DFT results

ordered Zr0.5Ti0.5Te2 (P2/m); r²SCAN+rVV10; D(E) averaged from about 0.4 eV below to about 0.4 eV above EF 0.391 states/eV per atom
Pt2Te3 (R-3m); DFT (PBEsol); D(E) averaged from about 0.4 eV below to about 0.4 eV above EF 0.316 states/eV per atom
pyrolusite (manganese dioxide), iron on the manganese site, 1 of 8 replaced; DFT (PBEsol); D(E) averaged from about 0.4 eV below to about 0.4 eV above EF 0.332 states/eV per atom; spin polarization near EF 17.26 %; total magnetization of the cell 0.754 μB; largest local magnetic moment (spin contribution) 2.129 μB
TaNb2MoS8 (Pmm2), neutral molybdenum on the niobium site (site 2 of 2), supercell size: 24 atoms; HSE06+D3(BJ); D(E) averaged from about 0.4 eV below to about 0.4 eV above EF 0.372 states/eV per atom
HfAuIn (P-6m2), Ni substituting for Au, 1 in 12; DFT (PBEsol); D(E) averaged from about 0.4 eV below to about 0.4 eV above EF 0.520 states/eV per atom
Rh (Fm-3m), Ir substituting for Rh, 1 in 27; DFT-LDA; D(E) averaged from about 0.4 eV below to about 0.4 eV above EF 1.403 states/eV per atom
Ca2RuZn3 (R-3m); BEEF-vdW; D(E) averaged from about 0.4 eV below to about 0.4 eV above EF 0.543 states/eV per atom
CsPrZnTe3 (Cmcm); PBEsol+SOC; D(E) averaged from about 0.4 eV below to about 0.4 eV above EF 0.944 states/eV per atom; largest local magnetic moment (spin contribution) 1.940 μB; maximum magnitude of the site-projected orbital moment 1.613 μB
Ti2GaC MAX phase (P6_3/mmc), lead on the titanium site, 1 of 16 replaced; HSE06 hybrid DFT; D(E) averaged from about 0.4 eV below to about 0.4 eV above EF 0.250 states/eV per atom
Sr2Rh4Sn3Bi (P-4m2); r²SCAN+SOC; D(E) averaged from about 0.4 eV below to about 0.4 eV above EF 0.561 states/eV per atom
Mg3WPt12 (P4/mmm), tin on the magnesium site (site 1 of 2), 1 of 6 replaced; r2SCAN meta-GGA; D(E) averaged from about 0.4 eV below to about 0.4 eV above EF 0.603 states/eV per atom
Sc3ZrCo8 (R3m); DFT (PBEsol); D(E) averaged from about 0.4 eV below to about 0.4 eV above EF 1.284 states/eV per atom
ordered Sn0.25Si0.75 (Pm), neutral silicon vacancy (site 2 of 9), supercell size: 24 atoms; HSE12s; D(E) averaged from about 0.4 eV below to about 0.4 eV above EF 0.156 states/eV per atom
Ti6AuGa5 (Immm), tantalum on the titanium site (next to 2 Au, 6 Ga and 4 Ti), 1 of 18 replaced; r2SCAN meta-GGA; D(E) averaged from about 0.4 eV below to about 0.4 eV above EF 0.741 states/eV per atom
Ru4IrNiAl6 (P4mm), neutral ruthenium vacancy (site 4 of 4), supercell size: 48 atoms; HSEsol; D(E) averaged from about 0.4 eV below to about 0.4 eV above EF 0.354 states/eV per atom
Nb2V3Fe (P6_3/mmc), neutral vanadium vacancy, supercell size: 36 atoms; r2SCAN meta-GGA; D(E) averaged from about 0.4 eV below to about 0.4 eV above EF 0.960 states/eV per atom